Computed values

BiCu2SbSe2S2 (space group Pmn21) / r2SCAN+D4 / bulk modulus: 53 GPa
PdMgO3 (space group #148) / r2SCAN+rVV10 / bulk modulus: 176 GPa
Hf5Au2B8 (space group P-3m1) / PBEsol / bulk modulus: 216 GPa
Zn15PdTe15 (space group Pmn21) / r2SCAN / bulk modulus: 50 GPa
AgCu5Ba3Li (space group #11) / r2SCAN / bulk modulus: 29 GPa
BeZnS2 (space group #216) / r2SCAN / bulk modulus: 86 GPa
OsCoSiP7 (space group #7) / r2SCAN / bulk modulus: 144 GPa
Sc5CdLu5SiO18 (space group #7) / r2SCAN / bulk modulus: 168 GPa
AlFeMn2 (space group #51) / r2SCAN / bulk modulus: 99 GPa
Sr8O7(O2) (space group C2/c) / r2SCAN / bulk modulus: 89 GPa
Al5Zr2Ge (space group #65) / r2SCAN / bulk modulus: 113 GPa
Pb3Zr2TiO12 (space group P2/c) / r2SCAN+rVV10 / bulk modulus: 146 GPa
CaBe8N6 (space group R-3) / r2SCAN / bulk modulus: 146 GPa
Ni3Fe2Sr (space group #191) / r2SCAN / bulk modulus: 118 GPa
Cr7Se12 (space group #12) / r2SCAN / bulk modulus: 45 GPa
MgCu3 (space group Pm-3m) / r2SCAN / bulk modulus: 112 GPa